r2SCAN run on InGaZnO4 with an amorphous structure, In atom (bonded to 6 O; 3.94 Å from the defect) at interstitial H (charge -1; as H on metal; nearest metals Zn at 1.6 Å, Zn at 1.8 Å, In at 2.7 Å, In at 2.7 Å and Zn at 3.2 Å) (remark: such values missed their lab check, which had only other elements; a learned potential made the glass; usually not the lowest form at this charge; includes a lasting rearrangement of the glass) finished: ¹¹⁵In quadrupolar coupling constant C_Q = -114 MHz, EFG asymmetry parameter η = 0.84